G0W0@ωB97X-D3(BJ)//ωB97X-D3(BJ) gives gaseous GaCl2(NEt2) (name: dichloro(diethylamido)gallium) (remark: not checked against measurements) an electron binding energy of occupied level 2, numbered downward from the highest with degenerate levels taken together of 11.6 eV, an electron binding energy of occupied level 3, numbered downward from the highest with degenerate levels taken together of 11.7 eV, an electron binding energy of occupied level 4, numbered downward from the highest with degenerate levels taken together of 12.2 eV, an electron binding energy of occupied level 5, numbered downward from the highest with degenerate levels taken together of 12.3 eV, an electron binding energy of occupied level 6, numbered downward from the highest with degenerate levels taken together of 12.7 eV and an electron binding energy of occupied level 7, numbered downward from the highest with degenerate levels taken together of 12.9 eV.
G0W0@ωB97X-D3(BJ)//ωB97X-D3(BJ) predicts that gaseous Al(SH) (name: (sulfanyl)aluminium) (remark: not checked against measurements) has an electron binding energy of occupied level 2, numbered downward from the highest with degenerate levels taken together of 10.0 eV, an electron binding energy of occupied level 3, numbered downward from the highest with degenerate levels taken together of 12.5 eV, an electron binding energy of occupied level 4, numbered downward from the highest with degenerate levels taken together of 14.1 eV and an electron binding energy of occupied level 5, numbered downward from the highest with degenerate levels taken together of 22.1 eV.
G0W0@ωB97X-D3(BJ)//ωB97X-D3(BJ) gives gaseous GaH3(PH3) (name: trihydrido(phosphine)gallium) (remark: not checked against measurements) an electron binding energy of occupied level 2, numbered downward from the highest with degenerate levels taken together of 11.2 eV, an electron binding energy of occupied level 3, numbered downward from the highest with degenerate levels taken together of 15.2 eV, an electron binding energy of occupied level 4, numbered downward from the highest with degenerate levels taken together of 15.3 eV, an electron binding energy of occupied level 5, numbered downward from the highest with degenerate levels taken together of 22.3 eV and an electron binding energy of occupied level 6, numbered downward from the highest with degenerate levels taken together of 25.1 eV.
G0W0@ωB97X-D3(BJ)//ωB97X-D3(BJ) gives gaseous SbMe2(tBu) (name: (tert-butyl)dimethylantimony) (remark: not checked against measurements) an electron binding energy of occupied level 2, numbered downward from the highest with degenerate levels taken together of 9.6 eV, an electron binding energy of occupied level 3, numbered downward from the highest with degenerate levels taken together of 10.5 eV, an electron binding energy of occupied level 4, numbered downward from the highest with degenerate levels taken together of 11.8 eV, an electron binding energy of occupied level 5, numbered downward from the highest with degenerate levels taken together of 13.1 eV, an electron binding energy of occupied level 6, numbered downward from the highest with degenerate levels taken together of 13.5 eV and an electron binding energy of occupied level 7, numbered downward from the highest with degenerate levels taken together of 13.9 eV.
G0W0@ωB97X-D3(BJ)//ωB97X-D3(BJ) gives gaseous [InCl3]2 (name: indium trichloride dimer) (remark: not checked against measurements) an electron binding energy of occupied level 2, numbered downward from the highest with degenerate levels taken together of 12.3 eV, an electron binding energy of occupied level 3, numbered downward from the highest with degenerate levels taken together of 12.6 eV, an electron binding energy of occupied level 4, numbered downward from the highest with degenerate levels taken together of 13.2 eV, an electron binding energy of occupied level 5, numbered downward from the highest with degenerate levels taken together of 13.9 eV, an electron binding energy of occupied level 6, numbered downward from the highest with degenerate levels taken together of 14.1 eV and an electron binding energy of occupied level 7, numbered downward from the highest with degenerate levels taken together of 14.3 eV.
G0W0@ωB97X-D3(BJ)//ωB97X-D3(BJ) gives gaseous ZnH(OtBu) (name: (tert-butoxo)hydridozinc) (remark: not checked against measurements) an electron binding energy of occupied level 2, numbered downward from the highest with degenerate levels taken together of 10.0 eV, an electron binding energy of occupied level 3, numbered downward from the highest with degenerate levels taken together of 11.9 eV, an electron binding energy of occupied level 4, numbered downward from the highest with degenerate levels taken together of 12.3 eV, an electron binding energy of occupied level 5, numbered downward from the highest with degenerate levels taken together of 13.0 eV, an electron binding energy of occupied level 6, numbered downward from the highest with degenerate levels taken together of 13.1 eV and an electron binding energy of occupied level 7, numbered downward from the highest with degenerate levels taken together of 14.0 eV.
G0W0@ωB97X-D3(BJ)//ωB97X-D3(BJ) gives gaseous AlCl2(SMe) (name: dichloro(methanethiolato)aluminium) (remark: not checked against measurements) an electron binding energy of occupied level 2, numbered downward from the highest with degenerate levels taken together of 11.1 eV, an electron binding energy of occupied level 3, numbered downward from the highest with degenerate levels taken together of 12.0 eV, an electron binding energy of occupied level 4, numbered downward from the highest with degenerate levels taken together of 12.3 eV, an electron binding energy of occupied level 5, numbered downward from the highest with degenerate levels taken together of 12.7 eV, an electron binding energy of occupied level 6, numbered downward from the highest with degenerate levels taken together of 13.3 eV and an electron binding energy of occupied level 7, numbered downward from the highest with degenerate levels taken together of 13.8 eV.
G0W0@ωB97X-D3(BJ)//ωB97X-D3(BJ) predicts that gaseous SbCl2(OEt) (name: dichloro(ethoxo)antimony) (remark: not checked against measurements) has an electron binding energy of occupied level 2, numbered downward from the highest with degenerate levels taken together of 11.0 eV, an electron binding energy of occupied level 3, numbered downward from the highest with degenerate levels taken together of 11.5 eV, an electron binding energy of occupied level 4, numbered downward from the highest with degenerate levels taken together of 11.5 eV, an electron binding energy of occupied level 5, numbered downward from the highest with degenerate levels taken together of 11.8 eV, an electron binding energy of occupied level 6, numbered downward from the highest with degenerate levels taken together of 12.3 eV and an electron binding energy of occupied level 7, numbered downward from the highest with degenerate levels taken together of 12.6 eV.
G0W0@ωB97X-D3(BJ)//ωB97X-D3(BJ) gives gaseous AlHMe2 (name: hydridodimethylaluminium (DMAH)) (remark: not checked against measurements) an electron binding energy of occupied level 2, numbered downward from the highest with degenerate levels taken together of 10.7 eV, an electron binding energy of occupied level 3, numbered downward from the highest with degenerate levels taken together of 13.8 eV, an electron binding energy of occupied level 4, numbered downward from the highest with degenerate levels taken together of 13.9 eV, an electron binding energy of occupied level 5, numbered downward from the highest with degenerate levels taken together of 14.2 eV and an electron binding energy of occupied level 6, numbered downward from the highest with degenerate levels taken together of 22.0 eV.
G0W0@ωB97X-D3(BJ)//ωB97X-D3(BJ) predicts that gaseous TePh2 (name: diphenyltellurium) (remark: not checked against measurements) has an electron binding energy of occupied level 2, numbered downward from the highest with degenerate levels taken together of 9.2 eV, an electron binding energy of occupied level 3, numbered downward from the highest with degenerate levels taken together of 9.4 eV, an electron binding energy of occupied level 4, numbered downward from the highest with degenerate levels taken together of 9.6 eV, an electron binding energy of occupied level 5, numbered downward from the highest with degenerate levels taken together of 10.4 eV, an electron binding energy of occupied level 6, numbered downward from the highest with degenerate levels taken together of 11.0 eV and an electron binding energy of occupied level 7, numbered downward from the highest with degenerate levels taken together of 12.3 eV.
G0W0@ωB97X-D3(BJ)//ωB97X-D3(BJ) predicts that gaseous TeMe(vinyl) (name: methyl(vinyl)tellurium) (remark: not checked against measurements) has an electron binding energy of occupied level 2, numbered downward from the highest with degenerate levels taken together of 10.6 eV, an electron binding energy of occupied level 3, numbered downward from the highest with degenerate levels taken together of 10.8 eV, an electron binding energy of occupied level 4, numbered downward from the highest with degenerate levels taken together of 11.5 eV, an electron binding energy of occupied level 5, numbered downward from the highest with degenerate levels taken together of 14.1 eV, an electron binding energy of occupied level 6, numbered downward from the highest with degenerate levels taken together of 14.8 eV and an electron binding energy of occupied level 7, numbered downward from the highest with degenerate levels taken together of 14.9 eV.